Computed values

1. magnesia [Fm-3m], missing magnesium atom neighboring gallium replacing magnesium (VMg–GaMg), charge +1, spin 1, about C2v symmetry, nucleus: O with 5 Mg at 2.14 to 2.23 Å, with the most spin, mean of 2 alike: HSE ¹⁷O isotropic hyperfine coupling constant -23.0 MHz, ¹⁷O dipolar hyperfine coupling T (A∥ = a_iso + 2T) -59.1 MHz, ¹⁷O quadrupolar coupling constant CQ -14.9 MHz, ηQ 0.00, integrated spin magnetization in the atom's Voronoi volume 0.799 electrons, PAW-sphere s spin population of the atom 0.012 electrons